Within DFT-LDA, rock-salt CaO with 2 Zn for Ca in 16 formula units (one quasi-random cell, stress-free, space group Fmmm, pseudocubic axes a ≤ b ≤ c, single domain at 0 K and fixed strain) (remark: the same calculation in r2SCAN+rVV10 missed its lab check; functionals disagree on whether it's polar) is found to have a lowest principal static dielectric constant of 26.5, a second-largest eigenvalue of the total (electronic + ionic) dielectric tensor of 35.2 and a static dielectric constant ε_s (largest principal component) of 82.7.